{"compound": "splitting of Al(CH2CHCH2)(CH3)2* into Al(CH3)2* + CH2CHCH2* on the mixed aluminum/cobalt-terminated CoAl(110) surface", "method": "harmonic transition-state theory on r2SCAN+rVV10//rev-vdW-DF2", "remark": "the same calculation in rev-vdW-DF2 missed its lab check on barriers; only an estimate, as no saddle converged; the slab's lower magnetic state isn't used", "log10(k_rev/s⁻¹) at 300 °C, per site at unit coverages": 11.6, "log₁₀ of the surface reaction probability per collision from the gas phase at 300 °C": 0.0}
{"compound": "elementary step Al(C2H5)3Cl* + TiCl3* → Al(C2H5)2Cl* + Ti(C2H5)Cl3* on the Al-terminated (110) surface of γ-TiAl", "method": "harmonic transition-state theory on RPBE//rev-vdW-DF2", "remark": "the barrier may be too low, as DFT didn't follow the whole path", "log10(k_rev/s⁻¹) at 300 °C, per site at unit coverages": 5.2}
{"compound": "AlH(CH3)2F(a) → AlH(CH3)2(a) + F(a) on RhAl(110)-Al/Rh", "method": "harmonic transition-state theory on rev-vdW-DF2", "remark": "this method missed its lab check on barriers; a bond is so stretched that an adsorbate may be little more than its pieces", "log10(k_rev/s⁻¹) at 300 °C, per site at unit coverages": 9.4}
{"compound": "SiH3OC(CH3)(CHC(CH3)(O))* → acac* + SiH3* on Co/Si-terminated CoSi(100)", "system": "acac: acetylacetonate", "method": "harmonic transition-state theory on rev-vdW-DF2", "remark": "this method missed its lab check on barriers; it probably has a faster way to split", "log10(k_rev/s⁻¹) at 300 °C, per site at unit coverages": 4.0, "log₁₀ of the surface reaction probability per collision from the gas phase at 300 °C": 0.0}
{"compound": "reaction TiBr4* + SiH3* → TiBr3* + SiH3Br* on Si-terminated C49-TiSi2(021) (axes a < c < b)", "method": "harmonic transition-state theory on rev-vdW-DF2", "remark": "this method missed its lab check on barriers; the surface itself rearranges; the barrier may be too low, as DFT didn't follow the whole path; DFT didn't follow the whole path", "log10(k_rev/s⁻¹) at 300 °C, per site at unit coverages": 6.5}
{"compound": "the reaction AlH(CH3)2Cl* + TaCl4* → Al(CH3)2Cl* + TaHCl4* on Al-terminated Al3Ta(110)", "method": "harmonic transition-state theory on RPBE//rev-vdW-DF2", "remark": "the barrier may be too low, as DFT didn't follow the whole path; a much lower path may exist", "log10(k_rev/s⁻¹) at 300 °C, per site at unit coverages": -0.7}
{"compound": "loss of one Cl atom from adsorbed Si2Cl6 to the surface, forming SiCl2SiCl3* and Cl*, on Si-terminated MoSi2(112) in the tetragonal phase", "method": "harmonic transition-state theory on RPBE//rev-vdW-DF2", "remark": "the saddle is mainly another motion than the bond's breaking", "log10(k_rev/s⁻¹) at 300 °C, per site at unit coverages": -7.1, "log₁₀ of the surface reaction probability per collision from the gas phase at 300 °C": -15.5}
{"compound": "the reaction AlH3(N(CH3)3)* → AlH2(N(CH3)3)* + H* on Rh(111)", "method": "harmonic transition-state theory on rev-vdW-DF2", "remark": "this method missed its lab check on barriers; it probably has a faster way to split", "log10(k_rev/s⁻¹) at 300 °C, per site at unit coverages": 12.2, "log₁₀ of the surface reaction probability per collision from the gas phase at 300 °C": 0.0}
{"compound": "H-transfer step from adsorbed AlHCl to the Ir(111) surface, AlHCl* → AlCl* + H*", "method": "harmonic transition-state theory on rev-vdW-DF2", "remark": "this method missed its lab check on barriers", "log10(k_rev/s⁻¹) at 300 °C, per site at unit coverages": 12.7}
{"compound": "SiI3OC(CH3)(CHC(CH3)(O))* → acac* + SiI3* on the Si-terminated NiSi2(111) surface", "system": "acac: acetylacetonate", "method": "harmonic transition-state theory on optB88-vdW//rev-vdW-DF2", "remark": "the same calculation in rev-vdW-DF2 missed its lab check on barriers; only an estimate, as no saddle converged", "log10(k_rev/s⁻¹) at 300 °C, per site at unit coverages": 3.3, "log₁₀ of the surface reaction probability per collision from the gas phase at 300 °C": 0.0}
{"compound": "elementary step BH2N(C(CH3)(NCH(CH3)2))(CH(CH3)2)* → BH2* + iPr-AMD* over Co(0001)", "system": "iPr-amd: N,N'-diisopropylacetamidinate", "method": "harmonic transition-state theory on RPBE//rev-vdW-DF2", "log10(k_rev/s⁻¹) at 300 °C, per site at unit coverages": 9.7, "log₁₀ of the surface reaction probability per collision from the gas phase at 300 °C": -16.8}
{"compound": "scission of CH2N* into CH2* and N* on the (011) face of PtSi terminated by Si (axes b < a < c)", "method": "harmonic transition-state theory on optB88-vdW//rev-vdW-DF2", "remark": "the same calculation in rev-vdW-DF2 missed its lab check on barriers; the surface itself rearranges; a lower minimum than the products' lies just after the saddle; a much lower path may exist", "log10(k_rev/s⁻¹) at 300 °C, per site at unit coverages": 4.6}
{"compound": "reaction Mo(N(CH3)2)(NH3)* → Mo(N(CH3)2)* + NH3* on Mo/N-terminated β-Mo2N(001)", "method": "harmonic transition-state theory on optB88-vdW//rev-vdW-DF2", "remark": "the same calculation in rev-vdW-DF2 missed its lab check on barriers; the program warned about an electronic state", "log10(k_rev/s⁻¹) at 300 °C, per site at unit coverages": 7.2}
{"compound": "reaction Mo(C6H6)(CO)3* → Mo(cyclo[CCHCHCHCHCH])(CO)3* + H* on Mo(110) precovered with 11.4 O per nm²", "system": "1.75 nm² cell", "method": "harmonic transition-state theory on RPBE//rev-vdW-DF2", "remark": "the layer has a lower arrangement that the search missed; the layer rearranges into a higher form than its reference, and a lower one may exist", "log10(k_rev/s⁻¹) at 300 °C, per site at unit coverages": -6.6, "log10 of the reactive uptake coefficient at 300 °C, excluding site blocking by the layer": -34.5}
{"compound": "reaction AlCpI2* → AlI2* + (Cp)* on Al-terminated θ-CuAl2(001)", "method": "harmonic transition-state theory on r2SCAN+rVV10//rev-vdW-DF2", "remark": "the same calculation in rev-vdW-DF2 missed its lab check on barriers", "log10(k_rev/s⁻¹) at 300 °C, per site at unit coverages": 6.2, "log₁₀ of the surface reaction probability per collision from the gas phase at 300 °C": 0.0}
{"compound": "reaction MoOCl4* + H* → MoOCl3* + HCl* on Si-terminated Mo5Si3(110)", "method": "harmonic transition-state theory on RPBE//rev-vdW-DF2", "remark": "a bond is so stretched that an adsorbate may be little more than its pieces", "log10(k_rev/s⁻¹) at 300 °C, per site at unit coverages": -2.0}